{"compound": "monoclinic zirconia", "system": "pair made of a H interstitial defect and an Al-on-Zr substitution (H_i–Al_Zr), charge -1, spin 1/2, about C1 symmetry, nucleus: Zr with 7 O at 2.07 to 2.32 Å, 3.32 Å from the atom with the most spin", "method": "PBEsol on HSE06 geometries", "remark": "hardly checked against measurements for such a metal; this charge is never the stable one; the orbital term is left out, and may be large; the isotropic part lacks core polarization", "⁹¹Zr dipolar hyperfine term T (A∥ = a_iso + 2T) [MHz]": -2.40}
{"compound": "ordered Hf0.5Zr0.5O2", "space_group": "Pc, no. 7", "system": "pair made of a La-on-Zr substitution and an Al-on-Zr substitution (La_Zr–Al_Zr), polar orthorhombic phase, Hf and Zr in alternate (001) planes, charge -1, spin 1/2, about C1 symmetry, nucleus: Zr with 7 O at 2.06 to 2.22 Å, 2.15 Å from the atom with the most spin", "method": "DFT-HSE06", "remark": "this charge is never the stable one; the isotropic part lacks core polarization", "⁹¹Zr dipolar hyperfine term T (A∥ = a_iso + 2T) [MHz]": 0.21}